## Zr4CdGa (space group I422)
GGA-PBEsol results
average DOS within approximately ±0.2 eV of the Fermi level: 1.000 states/eV per atom
Hill shear modulus: 39.82 GPa
Hill Young's modulus EH: 106.5 GPa
elastic tensor component C11: 155.8 GPa
elastic tensor component C12: 71.55 GPa
elastic tensor component C13: 97.50 GPa

## 2H-NbSe2, +3% shear deformation between [1-100] and [0001]
LDA results
average DOS within approximately ±0.2 eV of the Fermi level: 0.934 states/eV per atom
strain energy: 0.221 meV atom⁻¹
shear stress: 0.088 GPa

## ordered CuS0.5Te0.5 (space group I-42d, tetragonal)
r²SCAN results
average DOS within approximately ±0.2 eV of the Fermi level: 0.667 states/eV per atom

## Ag2Al7 (space group P-31m)
GGA-PBEsol results
remark: doubtful
average DOS within approximately ±0.2 eV of the Fermi level: 0.311 states/eV per atom

## AlTiSc2O (space group P4/mmm, tetragonal)
GGA-PBEsol results
average DOS within approximately ±0.2 eV of the Fermi level: 0.712 states/eV per atom
Hill shear modulus: 71.99 GPa
Hill Young's modulus EH: 181.0 GPa
elastic tensor component C11: 214.4 GPa
elastic tensor component C12: 50.84 GPa
elastic tensor component C13: 87.77 GPa

## TaWSi2C4 (space group P3m1)
AM05 results
average DOS within approximately ±0.2 eV of the Fermi level: 0.307 states/eV per atom

## Pd3Si2 (space group R-3m, rhombohedral), +2.4% biaxial (0001) strain at constant perpendicular cell length
r²SCAN results
average DOS within approximately ±0.2 eV of the Fermi level: 0.462 states/eV per atom
strain energy: 14.54 meV atom⁻¹
average of the two in-plane principal stresses (tension taken as positive): 6.252 GPa

## SnTaTiSe6 (space group P3m1, trigonal)
HSE06+D3(BJ) results
average DOS within approximately ±0.2 eV of the Fermi level: 0.247 states/eV per atom

## Zn2Au2LaB (space group P4/mmm, tetragonal), at the lattice parameters of LaRh2Zn2B
LAK results
average DOS within approximately ±0.2 eV of the Fermi level: 0.497 states/eV per atom

## L12 CdPt3, at the lattice parameters of Pt3In
HSE results
average DOS within approximately ±0.2 eV of the Fermi level: 0.733 states/eV per atom
mean carrier speed at the Fermi energy: 5.343 10⁵ m/s

## Cr6S (space group P-31m, trigonal)
r2SCAN+rVV10 results
average DOS within approximately ±0.2 eV of the Fermi level: 0.906 states/eV per atom

## SnCo2Y (space group Fm-3m, cubic)
r2SCAN+rVV10 results
average DOS within approximately ±0.2 eV of the Fermi level: 0.799 states/eV per atom
mean carrier speed at the Fermi energy: 2.689 10⁵ m/s
spin polarization near the Fermi level: -25.67 %
largest local magnetic moment (spin contribution): 0.922 μ_B

## Eu2O2Se (space group P-3m1), -3% uniaxial strain along [11-20], other dimensions held
PBEsol+SOC results
average DOS within approximately ±0.2 eV of the Fermi level: 1.748 states/eV per atom
largest local magnetic moment (spin contribution): 6.050 μ_B
largest orbital moment magnitude on any atom: 0.944 μ_B

## Nb5Zr2 (space group R-3m, rhombohedral)
r2SCAN+rVV10 results
average DOS within approximately ±0.2 eV of the Fermi level: 1.541 states/eV per atom

## GeSn4C (space group Cm, monoclinic)
r2SCAN+SOC results
average DOS within approximately ±0.2 eV of the Fermi level: 0.120 states/eV per atom

## ZnLa (space group Pm-3m, cubic)
rev-vdW-DF2 results
average DOS within approximately ±0.2 eV of the Fermi level: 1.034 states/eV per atom
mean carrier speed at the Fermi energy: 4.103 10⁵ m/s
Hill shear modulus: 25.85 GPa
Hill Young's modulus EH: 65.96 GPa
elastic tensor component C11: 72.67 GPa
elastic tensor component C12: 37.24 GPa

## VTi4C4 (space group I4/m, tetragonal), at the lattice parameters of Ti4HfC4
SCAN results
average DOS within approximately ±0.2 eV of the Fermi level: 0.541 states/eV per atom

## HfZrZn (space group P63/mmc), on the lattice of HfZrAl
HSE results
average DOS within approximately ±0.2 eV of the Fermi level: 1.064 states/eV per atom

## MoSn2S2Se4 (space group P-3m1, trigonal)
r2SCAN+rVV10 results
remark: doubtful: two programs disagree under rVV10
average DOS within approximately ±0.2 eV of the Fermi level: 0.209 states/eV per atom
spin polarization near the Fermi level: 92.76 %
largest local magnetic moment (spin contribution): 1.806 μ_B

## AlRu2Nb (space group Fm-3m, cubic), under uniaxial strain of +0.8% in the [001] direction
rMS-RPBEl results
average DOS within approximately ±0.2 eV of the Fermi level: 0.053 states/eV per atom
strain energy: 0.935 meV atom⁻¹
uniaxial normal stress (compression negative): 2.777 GPa

## NiAu (space group Pm-3m, cubic)
r²SCAN results
average DOS within approximately ±0.2 eV of the Fermi level: 1.245 states/eV per atom
mean carrier speed at the Fermi energy: 2.792 10⁵ m/s

## CuBa2O2F2 (space group I4/mmm, tetragonal), +3.6% shear deformation between [110] and [001]
r²SCAN results
average DOS within approximately ±0.2 eV of the Fermi level: 0.105 states/eV per atom
strain energy: 1.678 meV atom⁻¹
shear stress: 0.935 GPa

## AgCdTa (space group P4/nmm, tetragonal)
HSE results
average DOS within approximately ±0.2 eV of the Fermi level: 0.502 states/eV per atom

## NbO-type WN
optPBE-vdW results
average DOS within approximately ±0.2 eV of the Fermi level: 0.290 states/eV per atom

## Pd3Mg2Ca (space group P4/mmm, tetragonal), at the lattice parameters of CaMg2Ag3
r²SCAN results
average DOS within approximately ±0.2 eV of the Fermi level: 0.389 states/eV per atom

## FeRhAl2 (space group P4/mmm)
r²SCAN results
average DOS within approximately ±0.2 eV of the Fermi level: 0.609 states/eV per atom
mean carrier speed at the Fermi energy: 3.389 10⁵ m/s
spin polarization near the Fermi level: -66.58 %
largest local magnetic moment (spin contribution): 0.497 μ_B

## Al4NAs2Bi (space group I-4, tetragonal)
vdW-DF3-opt2 results
average DOS within approximately ±0.2 eV of the Fermi level: 0.123 states/eV per atom

## ordered Ba0.5Sr0.5In (space group P4/mmm, tetragonal)
PBEsol+D3(BJ) results
average DOS within approximately ±0.2 eV of the Fermi level: 0.568 states/eV per atom
mean carrier speed at the Fermi energy: 5.736 10⁵ m/s

## Ga2Cu3 (space group C2/m, monoclinic)
SCAN+rVV10 results
average DOS within approximately ±0.2 eV of the Fermi level: 0.253 states/eV per atom

## Ni3Mg2Si Laves phase
mBEEF results
average DOS within approximately ±0.2 eV of the Fermi level: 0.369 states/eV per atom

## IrMo (space group P4/mmm, tetragonal)
r2SCAN+SOC results
average DOS within approximately ±0.2 eV of the Fermi level: 0.476 states/eV per atom

## SnAs (space group P63/mmc)
GGA-PBEsol results
average DOS within approximately ±0.2 eV of the Fermi level: 0.227 states/eV per atom
mean carrier speed at the Fermi energy: 6.312 10⁵ m/s